Computed values

At the RPBE level, tantalum at the Σ19 (331)[1-10] symmetric tilt grain boundary in face-centered cubic copper (A = 1.11 nm² per solute) (remark: only its sign in r2SCAN was checked against measurements) shows a change in ideal work of separation per segregant atom, Rice-Wang thermodynamic model, segregant at its most favourable site on either fracture surface (negative if embrittling) of 0.12 eV. According to PBEsol, interstitial C at the coincidence interface of tetragonal MoSi2(110) with O-terminated α-quartz SiO2(0001) (one solute atom per 1.59 nm², matched at 9:7 surface cells, rotated by 19°, SiO2 strained by 4.4% and 4%) (remark: the same calculation in r2SCAN missed its lab check; an idealized interface, with no sites tried inside the SiO2; the partner has distorted; the conductor would break within itself first; the fracture surfaces are metastable; the bare oxygen-rich face may have a lower form) has a Rice-Wang embrittlement energy per solute atom, signed negative for embrittlers and positive for cohesion enhancers, solute ending up on the MoSi$_2$ fracture surface of -0.09 eV. According to PBEsol, Pd at the Σ5 (001) twist grain boundary in bcc Mo (one solute atom per 0.99 nm²) (remark: only its sign in r2SCAN was checked against measurements) has a change in ideal work of separation per segregant atom, Rice-Wang thermodynamic model, segregant at its most favourable site on either fracture surface (negative if embrittling) of -0.97 eV. At the RPBE level, Cu substituting for Mo at the coincidence interface of tetragonal MoSi2(110) with Ti(0001) (one solute atom per 0.71 nm², matched at 4:9 surface cells, rotated by 0.1°, Ti strained by 2.8% and 2.5%) (remark: the same calculation in r2SCAN missed its lab check; an idealized interface, with no sites tried inside the Ti; the conductor would break within itself first) shows a Rice-Wang embrittlement energy per solute atom, signed negative for embrittlers and positive for cohesion enhancers, solute ending up on the MoSi$_2$ fracture surface of -0.42 eV. At the RPBE level, Bi at the Mo/α-Al$_2$O$_3$ coincidence phase boundary, (110) plane of Mo against the Al-terminated (0001) plane of α-Al$_2$O$_3$ (one impurity atom per 0.77 nm², near-coincidence match of 11:4 surface cells, in-plane rotation 7.1°, misfit accommodated by straining Al$_2$O$_3$ 2.4% and -3.9%) (remark: the same calculation in r2SCAN missed its lab check; an idealized interface, with no sites tried inside the Al2O3; the cell's two interfaces act on each other across the thin layer) shows a Δ(2γ_int) per solute atom in the Rice-Wang model, solute on the Mo fracture surface (negative = embrittling) of -3.04 eV. At the r2SCAN level, O substituting for N at the Σ3 (112)[1-10] symmetric tilt grain boundary in rock-salt TiN (one solute atom per 0.88 nm²) (remark: not checked against measurements) shows a change in ideal work of separation per segregant atom, Rice-Wang thermodynamic model, segregant at its most favourable site on either fracture surface (negative if embrittling) of -0.81 eV, a change in ideal work of separation per area, solute in its most stable free-surface site on either side of -0.15 J m-2 and an E(solute at its most stable site on either fracture surface) − E(solute substituted in bulk TiN) of -1.53 eV. At the PBEsol level, Mn substituting for Ni at the Σ7 (321)[-111] symmetric tilt grain boundary in CsCl-type NiAl (one solute atom per 0.92 nm²) (remark: not checked against measurements) shows a Rice-Wang change in work of separation per solute atom, solute left in its as-cleaved position (negative if embrittling) of 0.13 eV. According to RPBE, Sb segregated to the coincidence interface between Mo(110) and TiN(001) (one impurity atom per 0.84 nm², near-coincidence match of 12:10 surface cells, in-plane rotation 26.2°, misfit accommodated by straining TiN -1.9% and -4.1%) (remark: the same calculation in r2SCAN missed its lab check; an idealized interface, with no sites tried inside the TiN; the fracture surfaces are metastable) has a Δ(2γ_int) per solute atom in the Rice-Wang model, solute on the Mo fracture surface (negative = embrittling) of -2.36 eV. At the r2SCAN level, hcp Ru (20-21)[1-210] symmetric tilt grain boundary containing Mn (A = 0.72 nm² per solute) (remark: only its sign was checked against measurements; the host has moments that may be an artifact) shows a change in ideal work of separation per segregant atom, Rice-Wang thermodynamic model, segregant at its most favourable site on either fracture surface (negative if embrittling) of -0.49 eV and a change in ideal work of separation per area, solute in its most stable free-surface site on either side of -0.11 J m-2. At the r2SCAN level, B in an interstitial site at the Ru(0001)/B20 CoSi(001) coincidence interface (one solute atom per 0.96 nm², with Ru strained 2.5% and -1.4% to fit a 5:15 surface-cell match at 11.6° rotation) (remark: this method missed its lab check; an idealized interface, with no sites tried inside the Ru; r2SCAN probably overstates its magnetism; the host has moments that may be an artifact; the interface was relaxed in a higher electronic state; the conductor would break within itself first) shows a Δ(2γ_int) per solute atom in the Rice-Wang model, solute on the Ru fracture surface (negative = embrittling) of -0.25 eV and a ΔW$_{sep}$ per unit area, solute staying with the Ru slab on separation of -0.04 J m-2. At the RPBE level, Ru at the Cu/α-Al$_2$O$_3$ coincidence phase boundary, (111) plane of Cu against the O-terminated (0001) plane of α-Al$_2$O$_3$ (one impurity atom per 0.72 nm², near-coincidence match of 13:4 surface cells, in-plane rotation 13.9°, misfit accommodated by straining Al$_2$O$_3$ -4.2% and -4.2%) (remark: the same calculation in r2SCAN missed its lab check; an idealized interface, with no sites tried inside the Al2O3; the host has moments that may be an artifact; may depend strongly on the coverage; the conductor would break within itself first; the fracture surfaces are metastable; the bare oxygen-rich face may have a lower form) shows a Δ(2γ_int) per solute atom in the Rice-Wang model, solute on the Cu fracture surface (negative = embrittling) of 0.93 eV. According to r2SCAN, Zr at the Σ7 (321)[-111] symmetric tilt grain boundary in fcc Rh (one solute atom per 0.81 nm²) (remark: only its sign was checked against measurements; the host has moments that may be an artifact) has a Rice-Wang change in work of separation per solute atom, solute left in its as-cleaved position (negative if embrittling) of -0.01 eV and a solute-induced change in work of separation, without solute migration to a more stable surface site of 0.00 J m-2. According to r2SCAN+rVV10, Zn at the coincidence interface of Ru(0001) with two sheets of graphene (one solute atom per 0.82 nm², matched at 13:16 surface cells, rotated by 13.9°, graphene strained by -1% and -1%) (remark: the same calculation in r2SCAN missed its lab check; an idealized interface, with no sites tried inside the graphene) has a Δ(2γ_int) per solute atom in the Rice-Wang model, solute on the Ru fracture surface (negative = embrittling) of -0.18 eV and a ΔW$_{sep}$ per unit area, solute staying with the Ru slab on separation of -0.04 J m-2. At the r2SCAN level, W segregated to the coincidence interface between Cu(111) and C-terminated 3C-SiC(-1-1-1) (one impurity atom per 0.72 nm², near-coincidence match of 13:9 surface cells, in-plane rotation 13.9°, misfit accommodated by straining SiC -1.4% and -1.4%) (remark: this method missed its lab check; an idealized interface, with no sites tried inside the SiC; includes a transfer of charge that parted faces wouldn't have) shows a Rice-Wang embrittlement energy per solute atom, signed negative for embrittlers and positive for cohesion enhancers, solute ending up on the SiC fracture surface of -0.70 eV and a change in work of separation per unit area, solute on the SiC fracture surface of -0.16 J m-2. At the r2SCAN level, Si substituting for Ni at the coincidence interface of NiAl(110) with Si-terminated 3C-SiC(111) (one impurity atom per 1.16 nm², near-coincidence match of 10:14 surface cells, in-plane rotation 10.9°, misfit accommodated by straining SiC 1.4% and -0.6%) (remark: this method missed its lab check; an idealized interface, with no sites tried inside the SiC; includes a transfer of charge that parted faces wouldn't have) shows a Rice-Wang embrittlement energy per solute atom, signed negative for embrittlers and positive for cohesion enhancers, solute ending up on the SiC fracture surface of -1.17 eV and a change in work of separation per unit area, solute on the SiC fracture surface of -0.16 J m-2. According to r2SCAN, Ti segregated to the coincidence interface between Cu(111) and Al-terminated wurtzite AlN(0001) (one impurity atom per 0.72 nm², near-coincidence match of 13:9 surface cells, in-plane rotation 13.9°, misfit accommodated by straining AlN -2.2% and -2.2%) (remark: this method missed its lab check; an idealized interface, with no sites tried inside the AlN; the conductor would break within itself first) has a Δ(2γ_int) per solute atom in the Rice-Wang model, solute on the Cu fracture surface (negative = embrittling) of 0.14 eV and a ΔW$_{sep}$ per unit area, solute staying with the Cu slab on separation of 0.03 J m-2. According to r2SCAN, tin at the coincidence-lattice interface of rhodium (111) with the nitrogen-terminated (111) face of TiN (one impurity atom per 1.00 nm², near-coincidence match of 16:13 surface cells, in-plane rotation 13.9°, misfit accommodated by straining TiN -0.4% and -0.4%) (remark: this method missed its lab check; an idealized interface, with no sites tried inside the TiN; the host has moments that may be an artifact) has a Rice-Wang embrittlement energy per solute atom, signed negative for embrittlers and positive for cohesion enhancers, solute ending up on the TiN fracture surface of -0.81 eV and a change in work of separation per unit area, solute on the TiN fracture surface of -0.13 J m-2. According to r2SCAN, interstitial boron (B) at the coincident interface between N-terminated wurtzite AlN(000-1) and NiAl(110) (one impurity atom per 0.93 nm², near-coincidence match of 8:11 surface cells, in-plane rotation 12.4°, misfit accommodated by straining AlN 3.7% and -2.7%) (remark: this method missed its lab check; an idealized interface, with no sites tried inside the AlN; the fracture surfaces are metastable; the conductor would break within itself first; includes a transfer of charge that parted faces wouldn't have) has a Rice-Wang embrittlement energy per solute atom, signed negative for embrittlers and positive for cohesion enhancers, solute ending up on the AlN fracture surface of -4.02 eV and a change in work of separation per unit area, solute on the AlN fracture surface of -0.69 J m-2. According to RPBE, Mn substituting for Al at the Σ5 (210)[001] symmetric tilt grain boundary in CsCl-type RuAl (one solute atom per 1.19 nm²) (remark: not checked against measurements) has a change in ideal work of separation per segregant atom, Rice-Wang thermodynamic model, segregant at its most favourable site on either fracture surface (negative if embrittling) of 0.11 eV. According to PBEsol, Mn substituting for Co at the coincidence interface of B20 CoSi(001) with Ti-terminated TiN(111) (one impurity atom per 1.15 nm², near-coincidence match of 6:15 surface cells, in-plane rotation 0°, misfit accommodated by straining TiN 1.5% and -2.4%) (remark: the same calculation in r2SCAN missed its lab check; an idealized interface, with no sites tried inside the TiN; the interface was relaxed in a higher electronic state; the conductor would break within itself first) has a Rice-Wang embrittlement energy per solute atom, signed negative for embrittlers and positive for cohesion enhancers, solute ending up on the TiN fracture surface of 2.32 eV. According to r2SCAN, Ag segregant at the Σ3 (111)[1-10] STGB in bcc W (A = 0.70 nm² per solute) (remark: only its sign was checked against measurements) has a Rice-Wang change in work of separation per solute atom, solute left in its as-cleaved position (negative if embrittling) of -1.25 eV and a solute-induced change in work of separation, without solute migration to a more stable surface site of -0.29 J m-2. At the RPBE level, Rh segregant at the coincidence interface between Cu(111) and β-Si$_3$N$_4$(0001) (one impurity atom per 0.50 nm², near-coincidence match of 9:1 surface cells, in-plane rotation 0°, misfit accommodated by straining Si$_3$N$_4$ -0.3% and -0.3%) (remark: the same calculation in r2SCAN missed its lab check; an idealized interface, with no sites tried inside the Si3N4; the conductor would break within itself first; the fracture surfaces are metastable) shows a Δ(2γ_int) per solute atom in the Rice-Wang model, solute on the Cu fracture surface (negative = embrittling) of 0.34 eV. At the RPBE level, Sn substituting for Al at the coincidence interface of Al-terminated θ-CuAl2(001) with TiN(001) (one solute atom per 0.72 nm², matched at 1:4 surface cells, rotated by 0°, TiN strained by 0.3% and 0.3%) (remark: the same calculation in r2SCAN missed its lab check; an idealized interface, with no sites tried inside the TiN) shows a Rice-Wang embrittlement energy per solute atom, signed negative for embrittlers and positive for cohesion enhancers, solute ending up on the TiN fracture surface of 0.49 eV. At the RPBE level, Rh at the coincidence interface of Cu(111) with N-terminated TiN(111) (one solute atom per 0.66 nm², matched at 4:3 surface cells, rotated by 30°, TiN strained by -2.4% and -2.4%) (remark: the same calculation in r2SCAN missed its lab check; an idealized interface, with no sites tried inside the TiN) shows a Δ(2γ_int) per solute atom in the Rice-Wang model, solute on the Cu fracture surface (negative = embrittling) of 0.09 eV.